With DFT-r2SCAN, we obtain for MoPt (Pmma) a net magnetic moment μ of 0.0 μ_B/atom. With DFT-PBE, we obtain for CaPt (P63/mmc) a net magnetic moment μ of 0.0 μ_B/atom. Calculations on P2S6Sn2 (Cm) with r²SCAN+rVV10 yield a net magnetic moment μ of 0.0 μ_B/atom. With DFT-r2SCAN, we obtain for Li2EuAs2 (I4/mmm) a net magnetic moment μ of 1.4 μ_B/atom. Calculations on K4GeV7O20 (Pc) with r²SCAN+U (remark: the magnetic order is undecided) yield a net magnetic moment μ of 0.1 μ_B/atom. With DFT-r2SCAN, we obtain for FeMnO6Sc2 (P2_1/c) a net magnetic moment μ of 0.0 μ_B/atom. Calculations on AuBi4S3Te5 (R3m) with DFT-r2SCAN (remark: the magnetic order is undecided) yield a net magnetic moment μ of 0.1 μ_B/atom. Calculations on F6LiP (R-3) with DFT-r2SCAN yield a net magnetic moment μ of 0.0 μ_B/atom. Calculations on Mn2NiSb4Sr2 (P4mm) with DFT-PBE yield a net magnetic moment μ of 0.0 μ_B/atom. With DFT-r2SCAN, we obtain for Ag2P3 (C2/m) a net magnetic moment μ of 0.0 μ_B/atom. Calculations on FeO5Ra4 (Cmcm) with r²SCAN+U yield a net magnetic moment μ of 0.0 μ_B/atom. Calculations on Ca2Fe3O7 (C2/m) with r²SCAN+U yield a net magnetic moment μ of 0.0 μ_B/atom. With DFT-r2SCAN, we obtain for Fe4Li3MnO8 (P1) a net magnetic moment μ of 0.2 μ_B/atom. With r²SCAN+rVV10, we obtain for Ir2NbSb (Fm-3m) a net magnetic moment μ of 0.0 μ_B/atom. With vdW-DF3-opt2, we obtain for BrHfN (Pmmn) a net magnetic moment μ of 0.0 μ_B/atom. With DFT-r2SCAN, we obtain for F6LiScTl2 (P-3m1) a net magnetic moment μ of 0.0 μ_B/atom. With DFT-PBE, we obtain for GaLaMn (Amm2) a net magnetic moment μ of 0.3 μ_B/atom. With DFT-PBE, we obtain for Ir3Si4Sn3 (Im-3m) a net magnetic moment μ of 0.0 μ_B/atom. With r²SCAN+rVV10, we obtain for K2H4Si3B2O12 (Fdd2) a net magnetic moment μ of 0.0 μ_B/atom. With DFT-r2SCAN, we obtain for CoFe3Li2O8 (P2/c) a net magnetic moment μ of 0.1 μ_B/atom. With r²SCAN+rVV10, we obtain for Ca3I8Sn (R-3m) a net magnetic moment μ of 0.0 μ_B/atom. Calculations on Cl4F2MoW (Cm) with r²SCAN+rVV10 yield a net magnetic moment μ of 0.5 μ_B/atom. With DFT-r2SCAN, we obtain for As3Mg2NbNi3 (Imm2) a net magnetic moment μ of 0.0 μ_B/atom. With r²SCAN+U, we obtain for CaMoO3 (P2_1/c) a net magnetic moment μ of 0.0 μ_B/atom.